Simulation summary

- copper cobalt phosphide (CuCoP) in No. 129: SOGGA density of states N(E) averaged over approximately EF ± 0.2 eV 0.755 states/eV per atom, spin polarization P close to the Fermi level 4.50 %, largest local spin magnetic moment μ_spin 0.104 μB
- Si5C in P3m1: HSE06 density of states N(E) averaged over approximately EF ± 0.2 eV 0.017 states/eV per atom